* Zr5TiRu4 (space group P4/mmm, tetragonal): r2SCAN meta-GGA mean atomic volume 17.9 Å^3/atom
* Rb2LiAlSb2 (space group Ibam, orthorhombic): r²SCAN+rVV10 mean atomic volume 31.7 Å^3/atom
* C16H12CoN2O4 (space group Cc, monoclinic): r²SCAN+rVV10 mean atomic volume 10.5 Å^3/atom
* PtScF6 (space group P-1): r2SCAN meta-GGA mean atomic volume 13.8 Å^3/atom
* Eu2BN2Cl (space group R-3m): r2SCAN meta-GGA mean atomic volume 19.7 Å^3/atom
* Rb2TiBr5 (space group Pmmm, orthorhombic): r²SCAN+U+rVV10 mean atomic volume 35.5 Å^3/atom
* Hf3Mn2Pd (space group P4/mmm, tetragonal): r2SCAN meta-GGA mean atomic volume 16.4 Å^3/atom
* Ba2IrPt3Sn4 (space group P-4m2, tetragonal): r2SCAN meta-GGA mean atomic volume 24.0 Å^3/atom
* CsPdS (space group C2/m, monoclinic): r²SCAN+rVV10 mean atomic volume 28.9 Å^3/atom
* Ba2Y3Se6 (space group C2/m): r²SCAN+rVV10 mean atomic volume 30.6 Å^3/atom
* CaZrSe3 (space group P63/mmc, hexagonal): r²SCAN+rVV10 mean atomic volume 26.6 Å^3/atom
* Gd2Al3Ge4 (space group Cmce, orthorhombic): r2SCAN meta-GGA mean atomic volume 19.4 Å^3/atom
* HfRh5Ga4 (space group P4/mmm, tetragonal): r2SCAN meta-GGA mean atomic volume 14.2 Å^3/atom
* Co3Ir5 (space group C2/c, monoclinic): r2SCAN meta-GGA mean atomic volume 13.1 Å^3/atom
* MgRhPd2B (space group P4/mmm, tetragonal): r2SCAN meta-GGA mean atomic volume 14.0 Å^3/atom
* Nb2WTe6 (space group C2/m, monoclinic): r²SCAN+rVV10 mean atomic volume 26.9 Å^3/atom